| Crystal | Symmetry | System | Method | Remark | Result |
|---|---|---|---|---|---|
| La2ZnTiO6 | P21/c | Al on Zn's site, in the growth that favours it most | r²SCAN with HSE06 band edges | further charges may be stable | energy of defect formation with the Fermi level at the gap centre -0.45 eV |
| 8H-ZnS | P63mc | Zn on S's site, site 2b at 1/3 2/3 0.22 | r²SCAN with HSE06 band edges | - | emission FWHM at 300 K for hole capture in charge state +1 0.42 eV |
| VTaO4 | P21/c | (1 1 -1) surface plane, O-terminated, with TaVO2 beneath | r²SCAN+U | - | γ_surf 1.06 J m⁻² |
| tungstenite (WS2) | P63/mmc | substitutional Ge impurity at the W site (Ge_{W}), at the chemical potential limit most favorable to the defect | r²SCAN+rVV10 with HSE06 band edges | - | ΔE_f(q = +2) with the Fermi energy at the VBM 4.61 eV; ΔE_f(q = +1) with the Fermi energy at the VBM 4.00 eV; ΔE_f(q = 0) with the Fermi energy at the VBM 3.86 eV; ΔE_f(q = -1) with the Fermi energy at the VBM 4.20 eV; ΔE_f(q = -2) with the Fermi energy at the VBM 5.12 eV |
| monoclinic ZrO2 | - | Ca–Mg defect pair (Ca_{Zr}–Mg_{Zr}) | HSE06 hybrid DFT | - | net spin magnetic moment m_s at defect charge -4 0 μ_B |
| Au2BaP4 | Fddd | substitutional Se impurity at the P site (Se_{P}) | DD-RSH-CAM | further charges may be stable | (+/0) charge transition level above the VBM 0.64 eV; (+/0) charge transition level below the CBM 0.01 eV |
| zircon-type HfSiO4 | - | B–H defect pair (B_{Si}–H_{i}) | r2SCAN meta-GGA | - | binding energy for B_{Si}^{0} + H_{i}^{+} -> (B_{Si}-H_{i})^{+} (> 0 is attractive) 0.65 eV; binding energy for B_{Si}^{-} + H_{i}^{+} -> (B_{Si}-H_{i})^{0} (> 0 is attractive) 1.23 eV; binding energy for B_{Si}^{-} + H_{i}^{-} -> (B_{Si}-H_{i})^{2-} (> 0 is attractive) -0.76 eV |
| Nb3InLiCl9 | P-1 | (0 1 -1) surface plane, Cl-terminated, with Cl, Cl and Li beneath, from the bulk band edges | HSE06 hybrid DFT | - | electron affinity χ 3.83 eV |
| Ba4MgSi2N6 | Fddd | Ba vacancy, site 16g at 0.12 0.12 0.47 | r²SCAN with HSE06 band edges | further charges may be stable | 0–0 transition energy for electron capture starting from charge state -1 1.85 eV; Franck–Condon relaxation energy on electron trapping by the -1 charge state 0.62 eV; ⟨ħω⟩ (e⁻ capture, initial q = -1) 66 meV; Huang–Rhys factor S (lower bound, electron capture, q = -1) 9.5; classical energy barrier to non-radiative electron capture by the defect in charge state -1 0.60 eV; free-to-bound emission peak (radiative electron capture, initial q = -1) 1.22 eV |
| Zn2SeS | P3m1 | interstitial S (S_{i}) | r²SCAN with HSE06 band edges | - | (+/0) charge transition level above the VBM 0.30 eV; (+/0) charge transition level below the CBM 2.36 eV; (0/2−) charge transition level above the VBM 2.34 eV; (0/2−) charge transition level below the CBM 0.31 eV |
| Ba3InB3O9 | R-3 | neutral missing O atom (V_{O}), Wyckoff site 18f, x = 0.05, y = 0.16, z = 0.38, O-rich chemical potential | r2SCAN meta-GGA | - | formation energy of the unrelaxed defect 6.32 eV; change in net magnetisation 0.0 μ_B |
| C14H16CdN2O6S | C2/c | (010) surface, ending in 2 H (out of H2S) over 2 C (out of C6H4O4), 2 H, half a plane of C, 2 H, C4H4O4 (out of C6H4O4), S (out of H2S) and C2N2, from the bulk band edges | HSE06 hybrid DFT | - | electron affinity χ 1.83 eV |
| PtHo3 | Pnma | (0 1 0) surface plane, Ho-terminated, with HoPt beneath | r2SCAN meta-GGA | - | γ_surf 1.09 J m⁻² |
| wurtzite GaN | - | S–Zn defect pair (S_{N}–Zn_{Ga}) | HSE06 hybrid DFT | shallow levels aren't counted | charge state with the lowest formation energy at every E_F in the gap 0 e |
| Ag3BO3 | R-3c | interstitial O (O_{i}) | r²SCAN with HSE06 band edges | further charges may be stable | 0–0 transition energy for electron capture starting from charge state -1 0.93 eV; Franck–Condon relaxation energy on electron trapping by the -1 charge state 0.80 eV; ⟨ħω⟩ (e⁻ capture, initial q = -1) 56 meV; classical energy barrier to non-radiative electron capture by the defect in charge state -1 0.01 eV |
| β-Ga2O3 | C2/m | Li on Ga's site next to S on O's site | PBE0 | - | (2+/0) charge transition level above the VBM 2.83 eV; (0/2−) charge transition level above the VBM 2.92 eV |